Simulation summary

| Formula | Space group | Method | Result |
|---|---|---|---|
| CuRhRuSi | F-43m, cubic | r2SCAN | 4d orbital population per Ru atom (occupied states) 7.6; band center ε_4d − EF of occupied Ru states -2.54 eV; 4d orbital population per Rh atom (occupied states) 8.4; band center ε_4d − EF of occupied Rh states -2.99 eV; 3d orbital population per Cu atom (occupied states) 9.7; band center ε_3d − EF of occupied Cu states -2.93 eV |
| half-Heusler TiCoSb | F-43m | r2SCAN | 3d orbital population per Ti atom (occupied states) 2.9; barycentre of the filled part of the Ti 3d band referenced to the valence band edge Ev -1.47 eV; 3d orbital population per Co atom (occupied states) 8.1; barycentre of the filled part of the Co 3d band referenced to the valence band edge Ev -1.35 eV; 5s orbital population per Sb atom (occupied states) 1.5; barycentre of the filled part of the Sb 5s band referenced to the valence band edge Ev -9.91 eV |
| Ag4Ca2Ba3 | C2/m, monoclinic | r2SCAN | 5p orbital population per Ba atom (occupied states) 6.0; band center ε_5p − EF of occupied Ba states -14.42 eV; 4d orbital population per Ag atom (occupied states) 9.9; band center ε_4d − EF of occupied Ag states -4.99 eV |
| GaLi2H5 | I4_1/amd, tetragonal | r2SCAN | 4s orbital population per Ga atom (occupied states) 0.9; barycentre of the filled part of the Ga 4s band referenced to the valence band edge Ev -7.05 eV; 4p orbital population per Ga atom (occupied states) 2.0; barycentre of the filled part of the Ga 4p band referenced to the valence band edge Ev -2.74 eV; 1s orbital population per H atom (occupied states) 1.3; barycentre of the filled part of the H 1s band referenced to the valence band edge Ev -2.72 eV |